* hcp V (space group P63/mmc): EAM (force field) (remark: doubtful: it relaxed to a cell whose proportions differ from the given one's by over 8%) total energy with respect to the body-centered cubic phase 157.6 meV/atom